Calculated properties

* Si₂₈B₄C₃₁ (space group P4̄3m): r²SCAN static permittivity 9.6